Within TASK, C on O's site with added H near the interface of amorphous HfO2 on amorphous In2O3 (6.4 Å into the amorphous In2O3 from interface 1) (remark: one site in one model; one charge is only metastable; includes a wider rearrangement of the stack; an unsure charge correction; the same calculation in HSE06 missed its lab check) is found to have an ε(+7/+5) − E_VBM, a-In2O3 of 2.91 eV and an ε(+5/+4) − E_VBM, a-In2O3 of 5.11 eV.